Al–amidinate cleavage on Al/Rh-terminated RhAl(110) (Al(N(CH₃)₂)2(Me-amd)* → Al(N(CH₃)₂)2* + Me-amd*), Me-amd: N,N'-dimethylacetamidinate
functional: optB88-vdW//rev-vdW-DF2
remark: the same calculation in rev-vdW-DF2 missed its lab check; the barrier may be far too high, as the path may not begin at the reactant's lowest pose
activation energy from the adsorbed reactant: 0.45 eV
transition-state energy referenced to the vapor-phase reactant: -2.27 eV

the reaction AlFI* → AlI* + F* on Al-terminated Al3Ti(110)
functional: RPBE//rev-vdW-DF2
activation energy from the adsorbed reactant: 0.54 eV

the reaction MoHF4* → MoF4* + H* on Mo(110)
functional: optB88-vdW//rev-vdW-DF2
remark: the same calculation in rev-vdW-DF2 missed its lab check
activation energy from the adsorbed reactant: 0.03 eV

CH₂CO* → CHCO* + H* on Ru(101̄5)
functional: r2SCAN+rVV10//rev-vdW-DF2
remark: the same calculation in rev-vdW-DF2 missed its lab check
activation energy from the adsorbed reactant: 0.42 eV
transition-state energy referenced to the vapor-phase reactant: -2.28 eV

bond-breaking step that turns adsorbed CH₂CHCCH into adsorbed CH₂CHCC plus hydrogen adatom on Al/Ir-terminated IrAl(110)
functional: rev-vdW-DF2
remark: this method missed its lab check
activation energy from the adsorbed reactant: 1.56 eV
transition-state energy referenced to the vapor-phase reactant: -1.37 eV

splitting of SiClN(CH₃)₂* into N(CH₃)₂* and SiCl* on the tetragonal MoSi₂(112) surface with silicon as the outermost layer
functional: RPBE//rev-vdW-DF2
activation energy from the adsorbed reactant: 0.11 eV

Al(C₂H₅)Cl₂(a) → AlCl₂(a) + C₂H₅(a) at the Al-terminated Al₃Ta(110) surface
functional: optB88-vdW//rev-vdW-DF2
remark: the same calculation in rev-vdW-DF2 missed its lab check; the saddle is mainly another motion than the bond's breaking
activation energy from the adsorbed reactant: 0.67 eV
transition-state energy referenced to the vapor-phase reactant: -1.40 eV

SiBrI₂(a) → SiI₂(a) + Br(a) on the Si-terminated (111) face of TiSi₂, Strukturbericht C54
functional: r2SCAN+rVV10//rev-vdW-DF2
remark: the same calculation in rev-vdW-DF2 missed its lab check
activation energy from the adsorbed reactant: 0.17 eV